Computed values

Compound	Symmetry	System	Method	Remark	Surface energy [J/m²]
TiRuB<sub>3</sub>	#166	(0001) face	DFT (r2SCAN)	-	2.33
Ca<sub>2</sub>SeS	#166	(10-14) face	r2SCAN+rVV10	-	0.59
CaReO<sub>4</sub>	#141	(100) face	DFT (r2SCAN)	perhaps lowered by a distortion	0.37
La<sub>3</sub>RhC<sub>4</sub>	#12	(111) face	DFT (r2SCAN)	-	0.83
NaTi<sub>2</sub>N<sub>3</sub>	#164	(0001) face	DFT (r2SCAN)	-	1.30
Cd4TeSe3	I-42m	(110) surface	DFT (r2SCAN)	-	0.33
BaSr5Fe2Ga2O12	Amm2	(111) surface	r2SCAN+U	-	0.84
BaSc<sub>2</sub>Se<sub>4</sub>	#62	(101) face	DFT (r2SCAN)	-	0.65
WMnFeAl	F-43m	(111) surface, no spin	DFT (r2SCAN)	-	3.87
MnGaAl<sub>2</sub>	#139	(111) face	DFT (r2SCAN)	-	1.03
ScZr<sub>3</sub>Fe<sub>2</sub>Al<sub>6</sub>	#160	(02-21) face	DFT (r2SCAN)	-	1.81
LuMo<sub>3</sub>	#129	(001) face	DFT (r2SCAN)	-	0.82
Y<sub>2</sub>Hf<sub>7</sub>N<sub>10</sub>	#12	(001) face	DFT (r2SCAN)	-	1.06
MgIn2SiP4	I-42m	(103) surface	r2SCAN+rVV10	-	1.04
Ni<sub>4</sub>Ga<sub>2</sub>Ge<sub>5</sub>	#166	(01-12) face, treated as non-magnetic	DFT (PBEsol)	-	0.96
NiCuBi<sub>6</sub>	#31	(010) face, treated as non-magnetic	DFT (r2SCAN)	-	0.19
Y<sub>4</sub>Pt<sub>9</sub>Al<sub>24</sub>	#2	(001) face	DFT (r2SCAN)	-	1.40
Al<sub>4</sub>Si<sub>4</sub>C<sub>7</sub>	#166	(0001) face	DFT (r2SCAN)	-	1.07
Ta<sub>2</sub>Ge<sub>3</sub>Si	#151	(0001) face	DFT (r2SCAN)	-	1.95
CoPdPt<sub>2</sub>	#123	(111) face	DFT (r2SCAN)	-	1.71
LaCuSb<sub>2</sub>	#139	(112) face	DFT (r2SCAN)	perhaps lowered by a distortion	0.77
Ba2CuO3	Immm	(011) surface	r2SCAN+rVV10	-	0.72
HgSi<sub>2</sub>O<sub>4</sub>	#164	(0001) face	DFT (r2SCAN)	-	0.01
W<sub>2</sub>Re<sub>3</sub>O<sub>2</sub>N<sub>8</sub>H<sub>5</sub>	#8	(401) face	r2SCAN+rVV10	may be polar	1.84
Tl<sub>3</sub>AgI<sub>4</sub>	#59	(100) face	r2SCAN+rVV10	perhaps lowered by a distortion	0.28
Mo2AlB2	P4/mbm	(201) surface	DFT (r2SCAN)	-	2.68
MnMoN2	Pbcm	(112) surface	DFT (r2SCAN)	perhaps lowered by a distortion	2.34
HfTaRu<sub>2</sub>	#225	(211) face	DFT (r2SCAN)	-	2.38
Fe2Al2N	P-4m2	(101) surface	DFT (r2SCAN)	-	1.53
BaHgSe<sub>2</sub>	#26	(121) face	r2SCAN+rVV10	-	0.53
perovskite lanthanum vanadite	#62	(001) face	DFT (r2SCAN)	-	1.38
Ba<sub>3</sub>AgCdS<sub>3</sub>F<sub>3</sub>	#25	(100) face	DFT (r2SCAN)	-	0.80